Calculated properties

Within HSE06 with spin–orbit coupling, negative charge carriers (e⁻) in Au2 Cu1 In1 O6 [C2/c, #15] is found to have a Seebeck coefficient S at T = 600 K and doping concentration 1e+18 cm⁻³ of -710 μV K⁻¹, a Seebeck coefficient S at T = 600 K and doping concentration 1e+19 cm⁻³ of -512 μV K⁻¹, a Seebeck coefficient S at T = 600 K and doping concentration 1e+20 cm⁻³ of -314 μV K⁻¹ and a Seebeck coefficient S at T = 600 K and doping concentration 1e+21 cm⁻³ of -121 μV K⁻¹.
Negative charge carriers (e⁻) in Ag1 Ga1 Mg2 S4 [I-42m, #121] was studied in HSE06 with spin–orbit coupling, where its Seebeck coefficient S at T = 600 K and doping concentration 1e+18 cm⁻³ equals -402 μV K⁻¹, its Seebeck coefficient S at T = 600 K and doping concentration 1e+19 cm⁻³ equals -212 μV K⁻¹ and its Seebeck coefficient S at T = 600 K and doping concentration 1e+20 cm⁻³ equals -70 μV K⁻¹.
Negative charge carriers (e⁻) in F6 Mg1 Sn2 [P2_1/c, #14] was studied in HSE06 with spin–orbit coupling, where its Seebeck coefficient S at T = 600 K and doping concentration 1e+18 cm⁻³ equals -661 μV K⁻¹, its Seebeck coefficient S at T = 600 K and doping concentration 1e+19 cm⁻³ equals -464 μV K⁻¹, its Seebeck coefficient S at T = 600 K and doping concentration 1e+20 cm⁻³ equals -271 μV K⁻¹ and its Seebeck coefficient S at T = 600 K and doping concentration 1e+21 cm⁻³ equals -106 μV K⁻¹.
Negative charge carriers (e⁻) in Ag6 F8 Sr1 [R-3, #148] was studied in HSE06 with spin–orbit coupling, where its Seebeck coefficient S at T = 600 K and doping concentration 1e+18 cm⁻³ equals -525 μV K⁻¹, its Seebeck coefficient S at T = 600 K and doping concentration 1e+19 cm⁻³ equals -328 μV K⁻¹ and its Seebeck coefficient S at T = 600 K and doping concentration 1e+20 cm⁻³ equals -148 μV K⁻¹.
Within r2SCAN with spin–orbit coupling, holes in Zn4TeSe2S [I-42m] is found to have a Seebeck coefficient S at T = 600 K and doping concentration 1e+18 cm⁻³ of 602 μV K⁻¹, a Seebeck coefficient S at T = 600 K and doping concentration 1e+19 cm⁻³ of 406 μV K⁻¹, a Seebeck coefficient S at T = 600 K and doping concentration 1e+20 cm⁻³ of 224 μV K⁻¹ and a Seebeck coefficient S at T = 600 K and doping concentration 1e+21 cm⁻³ of 91 μV K⁻¹.
Within HSE06 with spin–orbit coupling, holes in B3 O9 Rb1 Sr4 [Ama2, #40] (remark: The holes are so heavy that they may hop rather than move in bands, which the calculation assumes) is found to have a Seebeck coefficient S at T = 600 K and doping concentration 1e+18 cm⁻³ of 753 μV K⁻¹, a Seebeck coefficient S at T = 600 K and doping concentration 1e+19 cm⁻³ of 554 μV K⁻¹, a Seebeck coefficient S at T = 600 K and doping concentration 1e+20 cm⁻³ of 356 μV K⁻¹ and a Seebeck coefficient S at T = 600 K and doping concentration 1e+21 cm⁻³ of 152 μV K⁻¹.
Within HSE06 with spin–orbit coupling, electrons in defect chalcopyrite CdAl2S4 [I-4] is found to have a Seebeck coefficient S at T = 600 K and doping concentration 1e+18 cm⁻³ of -422 μV K⁻¹, a Seebeck coefficient S at T = 600 K and doping concentration 1e+19 cm⁻³ of -230 μV K⁻¹ and a Seebeck coefficient S at T = 600 K and doping concentration 1e+20 cm⁻³ of -80 μV K⁻¹.
Holes in Al2 S3 [R-3c, #167] was studied in r2SCAN with spin–orbit coupling, where its Seebeck coefficient S at T = 600 K and doping concentration 1e+18 cm⁻³ equals 709 μV K⁻¹, its Seebeck coefficient S at T = 600 K and doping concentration 1e+19 cm⁻³ equals 511 μV K⁻¹, its Seebeck coefficient S at T = 600 K and doping concentration 1e+20 cm⁻³ equals 315 μV K⁻¹ and its Seebeck coefficient S at T = 600 K and doping concentration 1e+21 cm⁻³ equals 140 μV K⁻¹.
Within r2SCAN with spin–orbit coupling, electrons in BaZnP2O7 [P-1] is found to have a Seebeck coefficient S at T = 600 K and doping concentration 1e+18 cm⁻³ of -507 μV K⁻¹, a Seebeck coefficient S at T = 600 K and doping concentration 1e+19 cm⁻³ of -311 μV K⁻¹ and a Seebeck coefficient S at T = 600 K and doping concentration 1e+20 cm⁻³ of -134 μV K⁻¹.
Within HSE06 with spin–orbit coupling, negative charge carriers (e⁻) in Cd1 Cl2 O1 Pb1 [P2_1/c, #14] is found to have a Seebeck coefficient S at T = 600 K and doping concentration 1e+18 cm⁻³ of -653 μV K⁻¹, a Seebeck coefficient S at T = 600 K and doping concentration 1e+19 cm⁻³ of -455 μV K⁻¹, a Seebeck coefficient S at T = 600 K and doping concentration 1e+20 cm⁻³ of -266 μV K⁻¹ and a Seebeck coefficient S at T = 600 K and doping concentration 1e+21 cm⁻³ of -107 μV K⁻¹.
Within r2SCAN with spin–orbit coupling, negative charge carriers (e⁻) in Al1 Cu1 Hg2 Te4 [Pmn2_1, #31] (remark: The undoped crystal's own electrons and holes change the coefficient by 10 μV/K or more up to 10¹⁸ per cm³ at 900 K, and the second set's often at heavier doping and lower temperature too. Those values hang on the gap, and on giving electrons and holes the same relaxation time. r2SCAN usually makes a gap too narrow. HSE06 gives these bands a gap of 0.80 eV) is found to have a Seebeck coefficient S at T = 600 K and doping concentration 1e+18 cm⁻³ of -233 μV K⁻¹, a Seebeck coefficient S at T = 600 K and doping concentration 1e+19 cm⁻³ of -105 μV K⁻¹ and a Seebeck coefficient S at T = 600 K and doping concentration 1e+20 cm⁻³ of -105 μV K⁻¹.
Negative charge carriers (e⁻) in F1 O3 Sb1 Se1 [P2_1/m, #11] was studied in r2SCAN with spin–orbit coupling, where its Seebeck coefficient S at T = 600 K and doping concentration 1e+18 cm⁻³ equals -740 μV K⁻¹, its Seebeck coefficient S at T = 600 K and doping concentration 1e+19 cm⁻³ equals -542 μV K⁻¹, its Seebeck coefficient S at T = 600 K and doping concentration 1e+20 cm⁻³ equals -344 μV K⁻¹ and its Seebeck coefficient S at T = 600 K and doping concentration 1e+21 cm⁻³ equals -154 μV K⁻¹.
Within HSE06 with spin–orbit coupling, negative charge carriers (e⁻) in Ca4 O1 P1 Sb1 [I4mm, #107] is found to have a Seebeck coefficient S at T = 600 K and doping concentration 1e+18 cm⁻³ of -452 μV K⁻¹, a Seebeck coefficient S at T = 600 K and doping concentration 1e+19 cm⁻³ of -258 μV K⁻¹ and a Seebeck coefficient S at T = 600 K and doping concentration 1e+20 cm⁻³ of -102 μV K⁻¹.
Within r2SCAN with spin–orbit coupling, negative charge carriers (e⁻) in O10 Sn1 Ti4 [P-1, #2] is found to have a Seebeck coefficient S at T = 600 K and doping concentration 1e+18 cm⁻³ of -712 μV K⁻¹, a Seebeck coefficient S at T = 600 K and doping concentration 1e+19 cm⁻³ of -514 μV K⁻¹, a Seebeck coefficient S at T = 600 K and doping concentration 1e+20 cm⁻³ of -319 μV K⁻¹ and a Seebeck coefficient S at T = 600 K and doping concentration 1e+21 cm⁻³ of -146 μV K⁻¹.
Electrons in KCu3Te2 [C2/m] was studied in r2SCAN with spin–orbit coupling (remark: The undoped crystal's own electrons and holes change the coefficient by 10 μV/K or more up to 10¹⁸ per cm³ at 900 K, and the second set's often at heavier doping and lower temperature too. Those values hang on the gap, and on giving electrons and holes the same relaxation time. r2SCAN usually makes a gap too narrow. HSE06 gives these bands a gap of 1.28 eV), where its Seebeck coefficient S at T = 600 K and doping concentration 1e+18 cm⁻³ equals -458 μV K⁻¹, its Seebeck coefficient S at T = 600 K and doping concentration 1e+19 cm⁻³ equals -284 μV K⁻¹, its Seebeck coefficient S at T = 600 K and doping concentration 1e+20 cm⁻³ equals -176 μV K⁻¹ and its Seebeck coefficient S at T = 600 K and doping concentration 1e+21 cm⁻³ equals -60 μV K⁻¹.
Holes in Ge1 In1 S3 [C2/m, #12] was studied in r2SCAN with spin–orbit coupling (remark: The undoped crystal's own electrons and holes change the coefficient by 10 μV/K or more up to 10¹⁹ per cm³ at 900 K, and the second set's often at heavier doping and lower temperature too. Those values hang on the gap, and on giving electrons and holes the same relaxation time. r2SCAN usually makes a gap too narrow. HSE06 gives these bands a gap of 1.41 eV), where its Seebeck coefficient S at T = 600 K and doping concentration 1e+18 cm⁻³ equals 683 μV K⁻¹, its Seebeck coefficient S at T = 600 K and doping concentration 1e+19 cm⁻³ equals 486 μV K⁻¹, its Seebeck coefficient S at T = 600 K and doping concentration 1e+20 cm⁻³ equals 289 μV K⁻¹ and its Seebeck coefficient S at T = 600 K and doping concentration 1e+21 cm⁻³ equals 98 μV K⁻¹.
Holes in Ba1 F4 Mg1 [Cmc2_1, #36] was studied in r2SCAN with spin–orbit coupling (remark: The holes are so heavy that they may hop rather than move in bands, which the calculation assumes), where its Seebeck coefficient S at T = 600 K and doping concentration 1e+18 cm⁻³ equals 908 μV K⁻¹, its Seebeck coefficient S at T = 600 K and doping concentration 1e+19 cm⁻³ equals 710 μV K⁻¹, its Seebeck coefficient S at T = 600 K and doping concentration 1e+20 cm⁻³ equals 511 μV K⁻¹ and its Seebeck coefficient S at T = 600 K and doping concentration 1e+21 cm⁻³ equals 312 μV K⁻¹.
Holes in Bi2 Ca1 O6 Sn1 [R3, #146] was studied in r2SCAN with spin–orbit coupling (remark: The holes are so heavy that they may hop rather than move in bands, which the calculation assumes), where its Seebeck coefficient S at T = 600 K and doping concentration 1e+18 cm⁻³ equals 824 μV K⁻¹, its Seebeck coefficient S at T = 600 K and doping concentration 1e+19 cm⁻³ equals 626 μV K⁻¹, its Seebeck coefficient S at T = 600 K and doping concentration 1e+20 cm⁻³ equals 427 μV K⁻¹ and its Seebeck coefficient S at T = 600 K and doping concentration 1e+21 cm⁻³ equals 226 μV K⁻¹.
Within HSE06 with spin–orbit coupling, negative charge carriers (e⁻) in Ag1 K2 Nb1 S4 [Fddd, #70] is found to have a Seebeck coefficient S at T = 600 K and doping concentration 1e+18 cm⁻³ of -747 μV K⁻¹, a Seebeck coefficient S at T = 600 K and doping concentration 1e+19 cm⁻³ of -548 μV K⁻¹, a Seebeck coefficient S at T = 600 K and doping concentration 1e+20 cm⁻³ of -350 μV K⁻¹ and a Seebeck coefficient S at T = 600 K and doping concentration 1e+21 cm⁻³ of -150 μV K⁻¹.
Negative charge carriers (e⁻) in O4 Sb1 Sc1 [Cmmm, #65] was studied in HSE06 with spin–orbit coupling, where its Seebeck coefficient S at T = 600 K and doping concentration 1e+18 cm⁻³ equals -458 μV K⁻¹, its Seebeck coefficient S at T = 600 K and doping concentration 1e+19 cm⁻³ equals -264 μV K⁻¹ and its Seebeck coefficient S at T = 600 K and doping concentration 1e+20 cm⁻³ equals -102 μV K⁻¹.
Holes in C2H3AgN4 [C2/c, #15] was studied in r2SCAN with spin–orbit coupling, where its Seebeck coefficient S at T = 600 K and doping concentration 1e+18 cm⁻³ equals 762 μV K⁻¹, its Seebeck coefficient S at T = 600 K and doping concentration 1e+19 cm⁻³ equals 564 μV K⁻¹, its Seebeck coefficient S at T = 600 K and doping concentration 1e+20 cm⁻³ equals 365 μV K⁻¹ and its Seebeck coefficient S at T = 600 K and doping concentration 1e+21 cm⁻³ equals 163 μV K⁻¹.
Holes in Li5NbO5 [C2/m] was studied in r2SCAN with spin–orbit coupling, where its Seebeck coefficient S at T = 600 K and doping concentration 1e+18 cm⁻³ equals 811 μV K⁻¹, its Seebeck coefficient S at T = 600 K and doping concentration 1e+19 cm⁻³ equals 612 μV K⁻¹, its Seebeck coefficient S at T = 600 K and doping concentration 1e+20 cm⁻³ equals 415 μV K⁻¹ and its Seebeck coefficient S at T = 600 K and doping concentration 1e+21 cm⁻³ equals 221 μV K⁻¹.
Negative charge carriers (e⁻) in Ag1 F6 Ta1 [P-31c, #163] was studied in HSE06 with spin–orbit coupling (remark: The electrons are so heavy that they may hop rather than move in bands, which the calculation assumes), where its Seebeck coefficient S at T = 600 K and doping concentration 1e+18 cm⁻³ equals -801 μV K⁻¹, its Seebeck coefficient S at T = 600 K and doping concentration 1e+19 cm⁻³ equals -602 μV K⁻¹, its Seebeck coefficient S at T = 600 K and doping concentration 1e+20 cm⁻³ equals -404 μV K⁻¹ and its Seebeck coefficient S at T = 600 K and doping concentration 1e+21 cm⁻³ equals -206 μV K⁻¹.
Holes in Rh1 Si1 [P2_1/c, #14] was studied in HSE06 with spin–orbit coupling, where its Seebeck coefficient S at T = 600 K and doping concentration 1e+18 cm⁻³ equals -6 μV K⁻¹, its Seebeck coefficient S at T = 600 K and doping concentration 1e+19 cm⁻³ equals -5 μV K⁻¹, its Seebeck coefficient S at T = 600 K and doping concentration 1e+20 cm⁻³ equals 6 μV K⁻¹ and its Seebeck coefficient S at T = 600 K and doping concentration 1e+21 cm⁻³ equals 38 μV K⁻¹.
Negative charge carriers (e⁻) in Ag1 Bi4 F13 [I-4, #82] was studied in HSE06 with spin–orbit coupling (remark: The electrons are so heavy that they may hop rather than move in bands, which the calculation assumes), where its Seebeck coefficient S at T = 600 K and doping concentration 1e+18 cm⁻³ equals -789 μV K⁻¹, its Seebeck coefficient S at T = 600 K and doping concentration 1e+19 cm⁻³ equals -591 μV K⁻¹, its Seebeck coefficient S at T = 600 K and doping concentration 1e+20 cm⁻³ equals -392 μV K⁻¹ and its Seebeck coefficient S at T = 600 K and doping concentration 1e+21 cm⁻³ equals -190 μV K⁻¹.
Within r2SCAN with spin–orbit coupling, electrons in NaZnAs [P4/nmm] (remark: The undoped crystal's own electrons and holes change the coefficient by 10 μV/K or more up to 10¹⁸ per cm³ at 900 K, and the second set's often at heavier doping and lower temperature too. Those values hang on the gap, and on giving electrons and holes the same relaxation time. r2SCAN usually makes a gap too narrow) is found to have a Seebeck coefficient S at T = 600 K and doping concentration 1e+18 cm⁻³ of -503 μV K⁻¹, a Seebeck coefficient S at T = 600 K and doping concentration 1e+19 cm⁻³ of -307 μV K⁻¹ and a Seebeck coefficient S at T = 600 K and doping concentration 1e+20 cm⁻³ of -127 μV K⁻¹.
Negative charge carriers (e⁻) in Mg1 S1 [R3m, #160] was studied in r2SCAN with spin–orbit coupling, where its Seebeck coefficient S at T = 600 K and doping concentration 1e+18 cm⁻³ equals -421 μV K⁻¹, its Seebeck coefficient S at T = 600 K and doping concentration 1e+19 cm⁻³ equals -229 μV K⁻¹ and its Seebeck coefficient S at T = 600 K and doping concentration 1e+20 cm⁻³ equals -79 μV K⁻¹.
Negative charge carriers (e⁻) in As2 Zr1 [Pnma, #62] was studied in r2SCAN with spin–orbit coupling (remark: The undoped crystal's own electrons and holes change the coefficient by 10 μV/K or more up to 10²¹ per cm³ at 300 K, up to 10²¹ at 600 K and up to 10²¹ at 900 K, and the second set's often at heavier doping and lower temperature too. Those values hang on the overlap, and on giving electrons and holes the same relaxation time. r2SCAN can close a real gap. HSE06 gives these bands no gap), where its Seebeck coefficient S at T = 600 K and doping concentration 1e+18 cm⁻³ equals -15 μV K⁻¹, its Seebeck coefficient S at T = 600 K and doping concentration 1e+19 cm⁻³ equals -16 μV K⁻¹, its Seebeck coefficient S at T = 600 K and doping concentration 1e+20 cm⁻³ equals -19 μV K⁻¹ and its Seebeck coefficient S at T = 600 K and doping concentration 1e+21 cm⁻³ equals -30 μV K⁻¹.
Within HSE06 with spin–orbit coupling, holes in Hf1 S5 Sr2 Zn1 [Cmc2_1, #36] is found to have a Seebeck coefficient S at T = 600 K and doping concentration 1e+18 cm⁻³ of 616 μV K⁻¹, a Seebeck coefficient S at T = 600 K and doping concentration 1e+19 cm⁻³ of 420 μV K⁻¹, a Seebeck coefficient S at T = 600 K and doping concentration 1e+20 cm⁻³ of 235 μV K⁻¹ and a Seebeck coefficient S at T = 600 K and doping concentration 1e+21 cm⁻³ of 88 μV K⁻¹.
Within HSE06 with spin–orbit coupling, electrons in SiO2 [R-3] is found to have a Seebeck coefficient S at T = 600 K and doping concentration 1e+18 cm⁻³ of -521 μV K⁻¹, a Seebeck coefficient S at T = 600 K and doping concentration 1e+19 cm⁻³ of -325 μV K⁻¹ and a Seebeck coefficient S at T = 600 K and doping concentration 1e+20 cm⁻³ of -144 μV K⁻¹.
Within HSE06 with spin–orbit coupling, electrons in Ba2YNbO6 [Fm-3m] is found to have a Seebeck coefficient S at T = 600 K and doping concentration 1e+18 cm⁻³ of -731 μV K⁻¹, a Seebeck coefficient S at T = 600 K and doping concentration 1e+19 cm⁻³ of -532 μV K⁻¹, a Seebeck coefficient S at T = 600 K and doping concentration 1e+20 cm⁻³ of -335 μV K⁻¹ and a Seebeck coefficient S at T = 600 K and doping concentration 1e+21 cm⁻³ of -142 μV K⁻¹.
Holes in Ba2 S6 Ta1 Zr1 [P2_1/c, #14] was studied in HSE06 with spin–orbit coupling, where its Seebeck coefficient S at T = 600 K and doping concentration 1e+18 cm⁻³ equals -18 μV K⁻¹, its Seebeck coefficient S at T = 600 K and doping concentration 1e+19 cm⁻³ equals -18 μV K⁻¹, its Seebeck coefficient S at T = 600 K and doping concentration 1e+20 cm⁻³ equals -19 μV K⁻¹ and its Seebeck coefficient S at T = 600 K and doping concentration 1e+21 cm⁻³ equals -23 μV K⁻¹.